Q: What does TASK give for N_O near the a-HfO$_{2}$/a-InGa$_{3}$Zn$_{2}$O$_{8}$ interface (depth in a-InGa$_{3}$Zn$_{2}$O$_{8}$ = 2.3 Å, relative to interface 1) (remark: one site in one model; a metastable level in HSE06; includes a wider rearrangement of the stack; its depth differs with its charge; the same calculation in HSE06 missed its lab check)?
A: The trap energy E$_{T}$ − E$_{V}$ for the +4/+3 transition, with respect to the a-InGa$_{3}$Zn$_{2}$O$_{8}$ valence band is 1.49 eV.

Task: estimate the non-spin-polarized r²SCAN+rVV10//rev-vdW-DF2 in VASP result for the reaction Cu(Me-amd)* + H* → Cu* + HMe-amd* on θ-CuAl2(101) (HMe-amd: N,N'-dimethylacetamidine, Me-amd: N,N'-dimethylacetamidinate) (remark: the same calculation in rev-vdW-DF2 missed its lab check; these minima needn't be the lowest).
Answer: forward E$_{b}$ with the local minimum just ahead of the TS on the path as initial state 1.134 eV and barrier of the reverse reaction from the nearest minimum on the product side of the transition state 0.750 eV

Task: estimate the r²SCAN-D4//rev-vdW-DF2 result for the sublimation Ti2(dmae)4(C2H4O2)2(s) → Ti2(dmae)4(C2H4O2)2(g) (C2H4O2 has SMILES [O-]CC[O-]) (1 formula unit per primitive cell of the P-1 molecular crystal) (remark: the same calculation in rev-vdW-DF2 missed its lab check on differences between like compounds).
Answer: sublimation energy excluding zero-point and thermal contributions 159.5 kJ/mol, subl. enthalpy (298 K) 154.9 kJ/mol and D4 dispersion correction to the static sublimation energy 102.1 kJ/mol

Task: estimate the harmonic transition-state theory on optB88-vdW//rev-vdW-DF2 result for the reaction Cu(hfac)(cod)* + O* → Cu(cyclo[CH2CH2CHCHCH2CHCHCH])(hfac)* + OH* on Cu(111) (cod: 1,5-cyclooctadiene, hfac: hexafluoroacetylacetonate) (remark: the same calculation in rev-vdW-DF2 missed its lab check on barriers; a lower minimum lies just before the saddle).
Answer: common logarithm of the rate constant of the forward reaction in s⁻¹ per site, at 200 °C and unit coverages 7.9, common logarithm of the rate constant of the forward reaction in s⁻¹ per site, at 300 °C and unit coverages 8.8 and common logarithm of the rate constant of the forward reaction in s⁻¹ per site, at 400 °C and unit coverages 9.4

Q: What does hybrid DFT (HSE06) give for oxygen interstitial near the heterointerface of an amorphous Al$_{2}$O$_{3}$ film on amorphous SiO$_{2}$ (inside the amorphous SiO$_{2}$ film, 0.1 Å off interface 2, +1 state bonded to 1 aluminum and 1 oxygen, -2 state bonded to 3 aluminum) (remark: one site in one model; not converged with the cell's size; this method missed its lab check)?
A: The effective correlation energy U for defect charge q = 0 is 0.45 eV.

Task: estimate the r²SCAN+rVV10 result for the reaction WF5* → WF4* + F* (further dissociation; following WF6 → WF5* + F*; the grafted W is bonded to one O of the surface) on bare wurtzite ZnO(10-10) (1.34 nm² cell) (remark: the initial surface has a lower form).
Answer: ZPE contribution to the reaction energy ΔE -0.03 eV

Task: estimate the rev-vdW-DF2 result for the band of the Si-O stretch of OH bonded to Si (one mode per cell) at the reacting site after the step B-O-H* + Hf(NMe2)4 → B-O-Hf(NMe2)3* + HNMe2 (earlier: BCl3 binds at O-H and loses Cl as HCl, then H2O replaces the grafted group's Cl with OH, releasing HCl (twice)) on Q³ α-cristobalite SiO$_{2}$(101) surface (4.9 SiOH nm⁻²) (slab model with a cell area of 1.6 nm²) (remark: such values missed their lab check in r2SCAN+rVV10; the product may have lower forms).
Answer: harmonic frequency 949 1/cm

Task: estimate the DFT (r2SCAN) result for a La-for-Ga substitution in alpha-gallium sesquioxide (charge-neutral defect, La displaced from the lattice site after relaxation).
Answer: off-centre shift of lanthanum relative to the lattice site 0.51 Å

Q: What does HSE06 on r²SCAN geometries give for an O atom (bonded to 3 Ga; 3.29 Å from the defect) at interstitial H (charge -1; as a hydroxyl; nearest metals Zn at 2.4 Å, Ga at 2.4 Å, Zn at 2.4 Å, Zn at 2.6 Å and Ga at 3.2 Å) in a-GaZnO (Ga:Zn = 1:1) (remark: such values missed their lab check; a learned potential made the glass; metals trap two of the electrons; includes a lasting rearrangement of the glass)?
A: The NQCC C_Q for ¹⁷O is 5.23 MHz.

Q: What does DFT (r2SCAN) give for Nb substituting for Rh at the Σ5 (310)[001] symmetric tilt grain boundary in RhAl with the CsCl structure (1 solute atom per 0.84 nm²) (remark: not checked against measurements)?
A: The lowest segregation energy, referenced to a substitutional site in bulk RhAl (negative values favour segregation) is -1.79 eV.

Task: estimate the ωB97M-V//ωB97X-D3(BJ) result for gaseous Ti(GeH3)(NMe2)3 (name: tris(dimethylamido)(germyl)titanium).
Answer: Ge(4p) character of the hole left by vertical ionisation 52 %, Ti(3d) character of the hole left by vertical ionisation 22 %, H(1s) character of the hole left by vertical ionisation 11 %, Ti(4s) character of the hole left by vertical ionisation 5 %, Ge(4s) character of the hole left by vertical ionisation 5 % and weight of the vertical-ionisation hole orbital outside the span of the occupied free-atom shells 5 %

Q: What does DD-PBE0 give for F-doped amorphous In-Ga-O (one F_O, In:Ga = 1:1) (O site originally coordinated by three Ga (1.89, 1.92, 2.20 Å) and one In (2.16 Å)) (remark: a learned potential made the glass; not checked against measurements; one site in one model)?
A: The Fermi level, counted upwards from the conduction band minimum, at which the ion takes two electrons and parts into a neutral O vacancy and a distant ion (charge +1) is 0.15 eV.